DFT results

- SiH4 adsorbed on bare amorphous HfO2, coverage 0.84 per nm², intact: r2SCAN+rVV10 (remark: one small patch, and a learned potential made the glass; at best metastable, as a reacted form is lower in r2SCAN+rVV10) adsorption-induced deformation energy of the surface 1.54 eV, adsorbate deformation energy 2.35 eV, ΔE_int of the deformed adsorbate and slab -4.76 eV, change in nonlocal dispersion energy on adsorption -0.28 eV, adsorption ΔZPE 0.14 eV, highest harmonic wavenumber of the adsorbate 2200 cm-1
- atomic H adsorbed on TiN(111), with a full layer of O in the places of the next N, and H on one O in three, coverage 1.08 per nm²: r2SCAN+rVV10 (remark: an idealized termination; at best metastable, as a reacted form is lower in r2SCAN+rVV10) adsorption-induced deformation energy of the surface 0.60 eV, ΔE_int of the deformed adsorbate and slab -2.40 eV, change in nonlocal dispersion energy on adsorption -0.03 eV, adsorption ΔZPE 0.30 eV, highest harmonic wavenumber of the adsorbate 3695 cm-1
- HNEt2 adsorbed on bare C54-TiSi2(001), coverage 0.64 per nm², intact: r2SCAN+rVV10 (remark: the thin slab distorts; the surface is metastable, as it has a lower form) adsorption-induced deformation energy of the surface 0.12 eV, adsorbate deformation energy 0.15 eV, ΔE_int of the deformed adsorbate and slab -1.70 eV, change in nonlocal dispersion energy on adsorption -0.38 eV
- phenol adsorbed on bare Cu(111), coverage 1.14 per nm², intact: r2SCAN+rVV10 adsorption-induced deformation energy of the surface 0.04 eV, adsorbate deformation energy 0.05 eV, ΔE_int of the deformed adsorbate and slab -1.05 eV, change in nonlocal dispersion energy on adsorption -0.58 eV